Simulation summary

Task: estimate the N12 result for the (010) Ba2GeO2S2 surface in P2_1/m (thickness t = 15.3 Å).
Answer: ionization energy 5.4 eV

Q: What does HISS give for the (11-20) BeZn3Se4 surface in R3m (thickness t = 9.7 Å)?
A: The ionization energy is 6.7 eV.

Task: estimate the r2SCAN meta-GGA result for the (100) K3F2Br surface in Immm (thickness t = 4.3 Å).
Answer: ionization energy 5.5 eV

Q: What does LAK give for the (001) IrAsTe surface in P2_1/c (thickness t = 9.3 Å)?
A: The ionization energy is 4.8 eV.